compound & symmetry & case & functional & remark & result \\
\hline
(11-20)-oriented hexagonal In3AlO6 surface & P-6m2 & 6.8 Å thick & r2SCAN & - & electron affinity 4.60 eV \\
Bi3AsTe3 & P21/m & - & HSE06 & doubtful: it includes the strain energy of another functional's geometry & formation energy -0.11 eV per atom \\
tetragonal PtPd12Bi3 & P4/mmm & neutral Pt-on-Pd antisite defect (PtPd) (site 2 of 5), simulation box of 32 atoms & PBEsol & - & density of states within about 0.4 eV of the Fermi level 0.788 states/eV per atom \\
CuCr2O4 & Fd-3m & Ni substituting for Cr, 25% Ni & optB86b-vdW & - & density of states within about 0.4 eV of the Fermi level 0.588 states/eV per atom; spin polarisation near the Fermi level 87.70 %; net spin moment of the cell 8 μB; largest spin moment on one atom 2.443 μB \\
MgMnF4 & C2/c & (010) surface, 10.8 Å film & HISS & - & computed band gap 6.33 eV \\
Ni6In2C & Fm-3m & neutral C interstitial, 36-atom cell, from the pure elements & TM & doubtful: it includes the strain energy of another functional's geometry & formation energy 0.81 eV \\
rhombohedral KAlC2O6 & R-3 & neutral vacant Al site (VAl), 40-atom supercell, elemental reference states & r2SCAN & - & formation energy 13.23 eV \\
Ta5Co & Cmmm & (010) surface, 13.3 Å film & PBEsol & - & density of states within about 0.2 eV of the Fermi level 1.047 states/eV per atom \\